Calculated properties

At the DFT-PBEsol level, InB$_2$N$_2$Sb in Cm, monoclinic (under 9 GPa) shows a length of lattice vector a of 9.119 Å, a b-axis length of 2.608 Å, a length of lattice vector c of 6.752 Å, a crystallographic density D$_x$ of 6.018 g/cm3, a nearest-neighbor distance averaged over all atoms of 1.707 Å and a min. Sb–1NN distance of 2.243 Å.
At the DFT-PBEsol level, Zr$_2$GeSiO$_8$ in I-4, tetragonal (-1.2% strain applied along the [001] axis) (remark: doubtful) shows a directionally averaged hole effective mass (harmonic mean) of 1.465 m_0.
At the DFT-r2SCAN level, TiGeSi in F222, orthorhombic (+3% strain applied along the [100] axis) shows an average DOS within approximately ±0.2 eV of the Fermi level of 0.317 states/eV per atom.
At the DFT-PBEsol level, wurtzite CdO in P63mc (+3% biaxial strain in the (11-20) plane, other dimensions held) shows a lowest zone-centre optic mode frequency (negative when imaginary) of 59.09 cm^-1.
At the DFT-PBE level, B5N2P3 in Imm2 shows a longest B bond length in the first coordination shell of 1.945 Å.
According to DFT-r2SCAN, Au3Sn in Fm-3m (on the lattice of Au3Pb) (remark: without LO-TO splitting) has an ω$_{max}$(Γ) of 76 cm^-1.
At the PET-OMat-S (machine-learned potential) level, Ni$_2$ZrHfSi$_4$ in Pm, monoclinic shows a volume of 14.3 Å³/atom.
According to PBE+U, GaAg$_2$Eu in Pnma, orthorhombic has a net spin moment of 1.79 μ_B/atom.
At the PET-OMat-S (machine-learned potential) level, Pb$_6$SSe$_3$Te$_2$ in Pm, monoclinic (-3% strain applied along the [001] axis) shows a volume of 31.0 Å³/atom.
At the PET-OMAD-S+D3(BJ) (machine-learned potential) level, InBiSe$_2$Te in R3m, rhombohedral shows a Voigt–Reuss–Hill shear modulus of 17.07 GPa, a Hill Young's modulus E$_H$ of 45.93 GPa, an elastic stiffness coefficient c$_{11}$ of 76.60 GPa, an elastic stiffness coefficient c$_{12}$ of 40.43 GPa, an elastic stiffness coefficient c$_{13}$ of 37.81 GPa and an elastic stiffness coefficient c$_{33}$ of 62.29 GPa.
According to DFT-HSE06, CaSO4 in F-43m (+2% uniaxial strain along [111], other dimensions held) has a calculated smallest valence-to-conduction band gap at the same k-point of 6.495 eV.
At the PET-MAD-S 1.6 (machine-learned potential) level, Sn$_2$CuAu in P-3m1, trigonal (+3% equibiaxial strain in (10-10), other strain components zero) shows a ΔE vs. the undeformed cell of 20.33 meV atom⁻¹ and an average in-plane stress (σ$_{xx}$ + σ$_{yy}$)/2 (tensile > 0) of 4.859 GPa.